Simulation summary

We ran r2SCAN on interstitial Co in monoclinic HfO2 in P21/c (net spin 0 μB at charge -1 and 1 μB at charge -2) (remark: one charge is never the lowest (negative U); one charge would lose its carrier to a band) and found that its mass-weighted displacement ΔQ between the charge states (-1/-2) is 6.94 amu^½ Å and its largest displacement of an atom between the charge states (-1/-2) is 0.88 Å.
We ran HISS on Pd on the Si site in low quartz (silicon(IV) oxide) (spin magnetic moments of 1 and 0 μB in charge states -1 and -2, respectively, metastable in charge state -1) (remark: a lower state was found) and found that its mass-weighted displacement ΔQ between the charge states (-1/-2) is 3.92 amu^½ Å and its largest displacement of an atom between the charge states (-1/-2) is 0.37 Å.
We ran DD-r2SCAN on Cd on the Ga site adjacent to a missing N atom in α-gallium mononitride (spin magnetic moments of 1 and 0 μB in charge states +1 and 0, respectively) (remark: one charge is never the lowest (negative U)) and found that its mass-weighted displacement ΔQ between the charge states (+1/0) is 3.55 amu^½ Å and its largest displacement of an atom between the charge states (+1/0) is 0.21 Å.
When an Y interstitial defect in diamond cubic elemental silicon in Fd-3m (spin magnetic moments of 0 and 1 μB in charge states +3 and +2, respectively) is calculated with r2SCAN, the mass-weighted displacement ΔQ between the charge states (+3/+2) is 0.76 amu^½ Å and the largest displacement of an atom between the charge states (+3/+2) is 0.04 Å.
When an In antisite on the As site in CuAu-I ordered In0.5Ga0.5As in P-4m2 (spin magnetic moments of 1 and 0 μB in charge states +1 and 0, respectively) is calculated with DD-r2SCAN, the mass-weighted displacement ΔQ between the charge states (+1/0) is 4.38 amu^½ Å and the largest displacement of an atom between the charge states (+1/0) is 0.21 Å.
We ran DD-r2SCAN on Si on the Zr site in m-zirconium(IV) oxide (spin magnetic moments of 1 and 0 μB in charge states -1 and -2, respectively) and found that its mass-weighted displacement ΔQ between the charge states (-1/-2) is 1.73 amu^½ Å and its largest displacement of an atom between the charge states (-1/-2) is 0.14 Å.
We ran DD-r2SCAN on Tc on Ga's site in β-Ga2O3 in C2/m (on the Ga site with 6 O neighbours at a mean 2.00 Å, net spin 1 μB at charge +3 and 2 μB at charge +2, in a metastable form at charge +3) and found that its mass-weighted displacement ΔQ between the charge states (+3/+2) is 2.54 amu^½ Å and its largest displacement of an atom between the charge states (+3/+2) is 0.14 Å.
When O_i near the interfaces of the HfO2/SiO2/Si(001) stack (0.6 Å from interface 1 into the Si, upper Si(001)–SiO2 interface, q = 0: bonded to 2 Si, q = -2: bonded to 2 Si) is calculated with HSE06 (remark: one site in one model; one charge is only metastable; not converged with the cell's size; this method missed its lab check; includes rebonding), the mass-weighted displacement ΔQ between the charge states (0/-2) is 11.7 amu^½ Å.